{"formula": "LiSnF3", "sg": "R3m", "case": "compare: mixture", "xc": "RPBE", "volume calculated with the RPBE functional [Å³ per atom]": 23.30, "ΔEf (RPBE) [eV/atom]": -2.464}
{"formula": "Cu2CdZrTe4", "sg": "P-42m", "xc": "r2SCAN meta-GGA", "net spin moment [μB/atom]": 0.00}